| compound | method | zero-frequency birefringence at the independent-particle level | static refractive index in the independent-particle approximation |
|---|---|---|---|
| o-lutetium manganite | r2SCAN+U with independent particles and r2SCAN+U's gap, at long wavelengths | 0.226 | 2.49 |